| crystal | symmetry | system | method | remark | Seebeck coefficient at 600 K (doping 1e+18 per cm³) [μV/K] | Seebeck coefficient at 600 K (doping 1e+19 per cm³) [μV/K] | Seebeck coefficient at 600 K (doping 1e+20 per cm³) [μV/K] | Seebeck coefficient at 600 K (doping 1e+21 per cm³) [μV/K] |
|---|---|---|---|---|---|---|---|---|
| BaBiO(AsO4) | P-1 | electrons | r²SCAN with spin–orbit coupling | - | -682 | -484 | -290 | -112 |
| clinoenstatite (MgSiO₃) | - | free holes | HSE06 with spin–orbit coupling | The holes are so heavy that they may hop rather than move in bands, which the calculation assumes | 771 | 573 | 375 | 180 |
| Al₂Ga₂As₂O₉ | Pbam | free holes | HSE06 with spin–orbit coupling | - | 815 | 617 | 419 | 220 |
| strontium yttrium tantalum oxide (Sr₂YTaO₆) | P2₁/c | free holes | r²SCAN with spin–orbit coupling | The holes are so heavy that they may hop rather than move in bands, which the calculation assumes | 863 | 665 | 466 | 269 |